First-principles data

With r²SCAN+rVV10, we obtain for cubic tin dichloride (SnCl2) [Fm-3m, No. 225] a net moment of 0.00 μB/atom. Calculations on cubic cesium lead oxide Cs2Pb2O3 [I213, No. 199] with DFT-PBE yield a net moment of 0.00 μB/atom.